First-principles data

1. SiS [Cmcm]: HSE06 magnetic moment 0.0 Bohr magnetons per atom
2. KYGeS4 [P2_1]: HSE06 magnetic moment 0.0 Bohr magnetons per atom
3. NaSrHg [Pnma]: r2SCAN+rVV10 magnetic moment 0.0 Bohr magnetons per atom
4. Mg2IrCu3 [R-3m]: r2SCAN magnetic moment 0.0 Bohr magnetons per atom
5. Gd2Ni2Al [Immm]: r2SCAN (remark: the magnetic order is undecided) magnetic moment 0.0 Bohr magnetons per atom
6. Hf2AlSi2 [Immm]: r2SCAN magnetic moment 0.0 Bohr magnetons per atom
7. Dy2TeSe2 [Immm]: HSE06 (remark: 4f moments left out) magnetic moment 0.0 Bohr magnetons per atom
8. TbFe4C [P6/mmm]: r2SCAN (remark: 4f moments left out) magnetic moment 0.0 Bohr magnetons per atom
9. β-LaSc3(BO3)4: HSE06 magnetic moment 0.0 Bohr magnetons per atom
10. NaTaB4 [P6/mmm]: r2SCAN magnetic moment 0.0 Bohr magnetons per atom
11. CaCo2O4 [Pnma]: r2SCAN magnetic moment 0.0 Bohr magnetons per atom
12. RaGa2O4 [P6_3]: r2SCAN magnetic moment 0.0 Bohr magnetons per atom
13. Zr5CuIn3 [P-62m]: r2SCAN magnetic moment 0.0 Bohr magnetons per atom
14. Pd13Te3 [Fd-3m]: r2SCAN magnetic moment 0.0 Bohr magnetons per atom
15. GaAl3N4 [Cm]: r2SCAN magnetic moment 0.0 Bohr magnetons per atom
16. SrCaSi [Pnma]: HSE06 magnetic moment 0.0 Bohr magnetons per atom
17. Y4MgCo [F-43m]: r2SCAN magnetic moment 0.0 Bohr magnetons per atom
18. Li3Ni4CoO8 [C2/m]: r2SCAN (remark: the magnetic order is undecided) magnetic moment 0.1 Bohr magnetons per atom
19. ZrReGe [P-62m]: r2SCAN magnetic moment 0.0 Bohr magnetons per atom
20. Ce3CoC4 [Immm]: r2SCAN magnetic moment 0.0 Bohr magnetons per atom
21. chalcopyrite BeSiAs2 [I-42d]: HSE06+D3 magnetic moment 0.0 Bohr magnetons per atom
22. V3Te4 [C2/m]: r2SCAN+rVV10 (remark: the magnetic order is undecided) magnetic moment 0.0 Bohr magnetons per atom
23. Zr2Fe2Ni5 [C2/m]: r2SCAN magnetic moment 0.0 Bohr magnetons per atom
24. Rb3Ga2As2 [R-3m]: vdW-DF-cx magnetic moment 0.0 Bohr magnetons per atom